DFT results

ordered InAs<sub>0.8</sub>Sb<sub>0.2</sub> in Cm, monoclinic / DFT (PBE) (remark: doubtful: it includes the strain energy of another functional's geometry) / E<sub>f</sub>: -0.19 eV atom⁻¹